Calculated properties

Formula, Case, Theory, Remark, Gain of s electrons in the atom's sphere (relative to the same atom without the defect)
amorphous indium gallium zinc oxide with an atomic ratio of In:Ga:Zn = 4:1:1, "In atom (with a share of the trapped electrons; neighbours O at 2.07, 2.22, 2.26 and 2.28 Å; nearest metal In at 2.83 Å; 1.9 Å from the defect) at an O vacancy holding one H (charge -1; as H on metal; the missing O was bonded to 3 In and 1 Zn; nearest metals In at 1.9 Å, Zn at 2.2 Å, In at 2.3 Å, In at 2.5 Å and Ga at 3.2 Å)", r2SCAN meta-GGA, "a learned potential made the glass; it may ionize in a larger cell; metals trap two of the electrons, and in HSE06 such forms are almost never as stable as charge +1", 0.14
amorphous InGaO_x (In/Ga = 1/5), "Ga atom (with a share of the trapped electrons; neighbours O at 1.84, 1.86 and 1.92 Å; nearest metal Ga at 2.42 Å; 2.21 Å from the defect) at an O vacancy (charge 0; the missing O was bonded to 3 Ga; nearest metals Ga at 1.7 Å, Ga at 2.2 Å, Ga at 2.2 Å, Ga at 3.4 Å and Ga at 3.5 Å)", r2SCAN meta-GGA, a learned potential made the glass; includes a lasting rearrangement of the glass, 0.16
amorphous GaZnO_x (Ga/Zn = 1/2), "Ga atom (with a share of the trapped electrons; neighbours O at 1.87, 1.89 and 1.99 Å; nearest metal Zn at 2.40 Å; 1.77 Å from the defect) at an O vacancy with one H 3.8 Å away (charge -1; as H on metal; the missing O was bonded to 2 Ga and 1 Zn; the metals nearest to the vacant site are Zn at 1.7 Å, Ga at 1.8 Å, Zn at 2.1 Å, Zn at 2.4 Å and Zn at 2.8 Å)", r2SCAN meta-GGA, "a learned potential made the glass; metals trap two of the electrons, and in HSE06 such forms are almost never as stable as charge +1", 0.14
amorphous GaZnO_x (Ga/Zn = 2/1), "Zn atom (with a share of the trapped electrons; neighbours O at 1.98, 2.05 and 2.15 Å; nearest metal Zn at 2.45 Å; 4.13 Å from the defect) at interstitial H (charge -1; as a hydroxyl; nearest metals Zn at 2.3 Å, Ga at 2.4 Å, Ga at 2.5 Å, Zn at 2.6 Å and Ga at 3.3 Å)", r2SCAN meta-GGA, a learned potential made the glass; it may ionize in a larger cell; metals trap two of the electrons, 0.12
amorphous InZnO_x (In/Zn = 2/1), "Zn atom (with a share of the trapped electrons; neighbours O at 1.94, 2.05 and 2.08 Å; nearest metal Zn at 2.41 Å; 1.74 Å from the defect) at an O vacancy with one H 3.7 Å away (charge -1; as H on metal; the missing O was bonded to 1 In and 2 Zn; the metals nearest to the vacant site are Zn at 1.7 Å, In at 1.8 Å, Zn at 1.8 Å, Zn at 3.0 Å and In at 3.4 Å)", r2SCAN meta-GGA, "a learned potential made the glass; it may ionize in a larger cell; metals trap two of the electrons, and in HSE06 such forms are almost never as stable as charge +1", 0.06
amorphous InZnO_x (In/Zn = 1/1), "In atom (with a share of the trapped electrons; neighbours O at 2.14, 2.18, 2.25 and 2.38 Å; nearest metal In at 3.00 Å; 1.71 Å from the defect) at an O vacancy with one H 2.2 Å away (charge -1; as H on metal; the missing O was bonded to 2 In and 1 Zn; the metals nearest to the vacant site are Zn at 1.7 Å, In at 1.7 Å, In at 1.9 Å, Zn at 3.1 Å and Zn at 3.5 Å)", r2SCAN meta-GGA, "a learned potential made the glass; it may ionize in a larger cell; metals trap two of the electrons, and in HSE06 such forms are almost never as stable as charge +1", 0.13
amorphous indium gallium zinc oxide with an atomic ratio of In:Ga:Zn = 1:1:2, "Ga atom (with a share of the trapped electrons; neighbours O at 1.86, 1.89 and 1.94 Å; nearest metal Ga at 2.48 Å; 1.39 Å from the defect) at an O vacancy with one H 2.1 Å away (charge -1; as H on metal; the missing O was bonded to 2 Ga and 1 Zn; the metals nearest to the vacant site are Ga at 1.4 Å, Ga at 1.4 Å, Zn at 2.1 Å, In at 3.1 Å and Zn at 3.1 Å)", r2SCAN meta-GGA, "a learned potential made the glass; metals trap two of the electrons, and in HSE06 such forms are almost never as stable as charge +1", 0.08
amorphous GaZnO_x (Ga/Zn = 5/1), "Ga atom (with a share of the trapped electrons; neighbours O at 1.90, 1.90 and 1.96 Å; nearest metal Ga at 2.64 Å; 1.52 Å from the defect) at an O vacancy (charge 0; the missing O was bonded to 3 Ga; nearest metals Ga at 1.5 Å, Ga at 1.8 Å, Ga at 2.4 Å, Zn at 3.2 Å and Ga at 3.5 Å)", r2SCAN meta-GGA, a learned potential made the glass, 0.10
amorphous indium gallium zinc oxide with an atomic ratio of In:Ga:Zn = 10:1:1, "In atom (with a share of the trapped electrons; neighbours O at 2.09, 2.13, 2.20 and 2.20 Å; nearest metal In at 2.88 Å; 2.76 Å from the defect) at interstitial H (charge -1; as a hydroxyl; nearest metals In at 2.7 Å, In at 2.8 Å, In at 2.8 Å, In at 3.0 Å and In at 3.0 Å)", r2SCAN meta-GGA, "a learned potential made the glass; metals trap two of the electrons, and in HSE06 such forms are almost never as stable as charge +1; includes a lasting rearrangement of the glass", 0.06
amorphous InZnO_x (In/Zn = 5/1), "In atom (with a share of the trapped electrons; neighbours O at 2.08, 2.08 and 2.15 Å; nearest metal In at 2.97 Å; 2.36 Å from the defect) at an O vacancy holding one H (charge -1; as H on metal; the missing O was bonded to 4 In; nearest metals In at 1.7 Å, In at 2.4 Å, In at 2.4 Å, In at 2.8 Å and Zn at 3.4 Å)", r2SCAN meta-GGA, "a learned potential made the glass; metals trap two of the electrons, and in HSE06 such forms are almost never as stable as charge +1", 0.13